{"formula": "WZrO5", "sg": "I4mm, No. 107", "xc": "MACE-MPA-0 (machine-learned potential)", "volume per atom [Å3/atom]": 20}
{"formula": "InSc4GaN6", "sg": "C2/m, No. 12", "xc": "GGA-PBEsol", "calculated band gap [eV]": 1.0}